{"formula": "Mg2BiN", "sg": "R-3m", "case": "(11-20) surface, 9.9 Å film", "xc": "r²SCAN", "electron work function [eV]": 4.15}
{"formula": "PdZn3", "sg": "Pm-3m", "case": "(111) surface, 4.4 Å film", "xc": "PBEsol", "electron work function [eV]": 4.55}
{"formula": "orthorhombic Mg2YIn3(100) surface", "sg": "#65", "case": "9.0 Å film", "xc": "MS0", "electron work function [eV]": 3.84}
{"formula": "orthorhombic NbPtAu(001) surface", "sg": "#63", "case": "4.6 Å film", "xc": "LDA", "electron work function [eV]": 5.18}